DFT results

We ran transition-state theory on r2SCAN+rVV10 (no better than guessing on published processes) on the initial uptake of bis(ethylcyclopentadienyl)ruthenium after the inhibitor aniline (100 Pa; a layer with a one-molecule gap in each cell wherever it stays) on bare (0001)-oriented Ru relative to (0001)-oriented β-Si3N4 with surface group densities of 6.0 nm⁻² for OH and 6.0 nm⁻² for NH (precursor pressure at the surface 10 Pa) (remark: this method missed its lab check on sticking probabilities; first steps on ideal surfaces, not a film's selectivity; the slab has a lower form; this approach missed its lab check on selectivity; uptake on Ru(0001) may be too high) and found that its log10 of the uptake rate on Ru(0001) over that on hydroxylated Si3N4 (150 °C) is 23.1, its log10 of the uptake rate on Ru(0001) over that on hydroxylated Si3N4 (250 °C) is 18.5 and its log10 of the uptake rate on Ru(0001) over that on hydroxylated Si3N4 (350 °C) is 15.3.